Calculated properties

When the C interstitial in stibnite Sb2S3 is calculated with HSE (remark: a lower state may be missing; this method missed its lab check), the (+4/+2) thermodynamic transition level above the valence band edge is 0.59 eV, the (+4/+2) thermodynamic transition level below the conduction band edge is 1.25 eV, the (+2/-2) thermodynamic transition level above the valence band edge is 0.96 eV and the (+2/-2) thermodynamic transition level below the conduction band edge is 0.87 eV.